Simulation summary

Within G0W0@ωB97X-D3(BJ)//ωB97X-D3(BJ), gaseous ScOCl (name: chlorooxoscandium) (remark: not checked against measurements) is found to have a binding energy of occupied level 1 (counted from the highest, with levels of like energy grouped) of 10.3 eV, a binding energy of occupied level 2 (counted from the highest, with levels of like energy grouped) of 10.8 eV, a binding energy of occupied level 3 (counted from the highest, with levels of like energy grouped) of 10.9 eV, a binding energy of occupied level 4 (counted from the highest, with levels of like energy grouped) of 11.3 eV, a binding energy of occupied level 5 (counted from the highest, with levels of like energy grouped) of 12.0 eV and a binding energy of occupied level 6 (counted from the highest, with levels of like energy grouped) of 23.3 eV.

A Beᵢ center in rhombohedral perovskite lanthanum aluminum oxide (most stable configuration on the diffusion path) was studied in r2SCAN (remark: rough, as the host's stress is far from linear; a rival form or path lies close; not checked against measurements), where its lowest principal value of the elastic dipole (positive if it expands the crystal) (charge +2, Fermi level at the valence band top) equals 1.9 eV, its middle principal value of the elastic dipole (positive if it expands the crystal) (charge +2, Fermi level at the valence band top) equals 8.5 eV and its highest principal value of the elastic dipole (positive if it expands the crystal) (charge +2, Fermi level at the valence band top) equals 33.2 eV.

a single interstitial Ni atom in a-Ga₂O₃ (mean over the most stable site of each cell) was studied in r²SCAN+rVV10 on r²SCAN geometries (remark: not checked against measurements; a learned potential made the glass), where its transition level above valence band (+3/+2) equals 0.01 eV.

atomic nitrogen incorporated interstitially just below the (10-10)-oriented Ru surface (3 N adatoms per cell (4.3 nm⁻²), the most weakly bound one moved to its preferred site between 2.15 and 4.3 Å deep while the rest remain adsorbed) was studied in rev-vdW-DF2, where its largest displacement of a host atom (in the cell, from all its N atoms together) equals 0.18 Å and its strain energy of the host lattice (in the cell, from all its N atoms together) equals 1.09 eV.

the reactant complex of the gas-phase abstraction MoH2(EtCp)2 + NH2 → MoH(EtCp)2 + NH3 (doublet state) was studied in r²SCAN-D4//ωB97X-D3(BJ) (remark: not checked against measurements), where its enthalpy at 298 K relative to the separated reactants equals -13.5 kJ/mol.

an O vacancy near the interface of Hf0.5Zr0.5O2/SiO2 on Si(001) (2.7 Å into the amorphous SiO2 from interface 2, the first interface of SiO2 with Hf0.5Zr0.5O2, at a site bonded to 2 Si) was studied in HSE06 (remark: one site in one model; not converged with the cell's size; this method missed its lab check; includes rebonding), where its mass-weighted displacement ΔQ between the charge states (+2/0) equals 14.9 amu^½ Å.

Within r2SCAN, an O atom (bonded to 1 In and 2 Ga; 3.40 Å from the defect) at an O vacancy holding two H (charge +2; as one H on metal and a hydroxyl; the missing O was bonded to 3 Ga; nearest metals Ga at 1.9 Å, Ga at 1.9 Å, Ga at 3.1 Å, Ga at 3.8 Å and Ga at 3.9 Å) in amorphous In-Ga oxide (In:Ga = 1:5) (remark: not checked against measurements; a learned potential made the glass; without the cell's charged background, about 0.2 eV higher per unit of positive charge; with the core hole its sign may differ) is found to have an initial-state O 1s binding-energy shift (relative to its element's mean in the defect-free film) of 0.62 eV and an initial-state O 1s binding-energy shift (relative to the same atom without the defect) of 0.27 eV.

the reaction MoF5(g) + 17/8 Si2H6(g) → MoSi2(s) + 1/4 SiF4(g) + 2 SiF2(g) + 51/8 H2(g) was studied in ωB97M-V with measured sublimation enthalpies and rev-vdW-DF2's formation energy of the solid (remark: this method missed its lab check), where its reaction enthalpy at 298 K equals -6.48 eV.

Within r2SCAN, a Ga atom (neighbours O at 1.79, 1.84, 1.88 and 1.88 Å; nearest metal Zn at 2.87 Å) in amorphous oxide with a metal composition of In:Ga:Zn = 2:1:3 (defect-free, melt-quenched sample 4) (remark: not checked against measurements; a learned potential made the glass) is found to have an initial-state Ga 1s binding-energy shift (relative to its element's mean in the defect-free film) of -0.02 eV.

Within HISS, V_Ga near the interface of HfO₂ with the (0001) face of GaN (4.2 Å inside GaN from its N-polar (000-1) interface with HfO₂ (interface 2), bonded to 4 N) (remark: one site in one model; the defect moves or rebonds away from this site; includes a wider rearrangement of the stack; not converged with the cell's size; the same calculation in HSE06 missed its lab check) is found to have a transition level above valence band of GaN (+4/+3) of 0.99 eV.

Within DD-RSH-CAM, a Gd_{Be} center in wurtzite beryllia is found to have a distance from the Gd atom to its nearest neighbour, O (charge +1) of 2.06 Å, a displacement of the Gd atom from the lattice site (charge +1) of 0.02 Å, a distance from the Gd atom to its nearest neighbour, O (charge 0) of 2.10 Å, a displacement of the Gd atom from the lattice site (charge 0) of 0.12 Å, a distance from the Gd atom to its nearest neighbour, O (charge -1) of 2.07 Å and a displacement of the Gd atom from the lattice site (charge -1) of 0.39 Å.

Rh(cyclo-CH₂CHCHCHCHCH)* → Rh* + cyclo-CH₂CHCHCHCHCH* on Rh(100) was studied in harmonic transition-state theory on optB88-vdW//rev-vdW-DF2 (remark: the same calculation in rev-vdW-DF2 missed its lab check on barriers; a bond is so stretched that an adsorbate may be little more than its pieces), where its log10 of the forward rate constant in s⁻¹ (200 °C) equals 9.7, its log10 of the forward rate constant in s⁻¹ (300 °C) equals 10.2 and its log10 of the forward rate constant in s⁻¹ (400 °C) equals 10.6.

F at a regular Si–Si bond near the interface of SiO₂ on Si₀.₇₅Ge₀.₂₅(001) held at the Si lattice constant by strain (1.5 Å from interface 1 on the Si₀.₇₅Ge₀.₂₅ side) was studied in HSE06 (remark: one site in one model; the passivant doesn't stay bonded at the defect; the defect moves or rebonds away from this site; not checked against measurements), where its binding energy (positive if bound) relative to a free F atom (Fermi level at the VBM of Si0.75Ge0.25) equals 4.37 eV.

C on Si's site near the interface of SiO2 on the polar faces of 4H-SiC (model 3) (6.4 Å into the 4H-SiC from interface 2, the C face, (000-1), of 4H-SiC against SiO2, at a site bonded to 4 C) was studied in r2SCAN (remark: one site in one model; the same calculation in HSE06 missed its lab check), where its effective correlation energy U (charge 0) equals 3.83 eV.

the reaction Si₂H₆* → SiH₃SiH₂* + H* on Si-terminated IrSi(011) (axes b < a < c) precovered with 7.6 Si per nm² (A = 1.57 nm²) was studied in optB88-vdW//rev-vdW-DF2 (remark: not checked against measurements), where its reaction energy (each species adsorbed separately) equals -1.03 eV.

Within r²SCAN+rVV10, the reaction Hf(NMe2)3* + F* + Ga(NMe2)3(g) → Hf(NMe2)4* + GaF(NMe2)2(g) at a top Hf atom (originally bonded to 6 F) on amorphous HfOF₂ model (cell area 1.39 nm²) (remark: not checked against measurements; one site of one small amorphous model) is found to have a reaction energy of the ligand's uptake of 0.86 eV.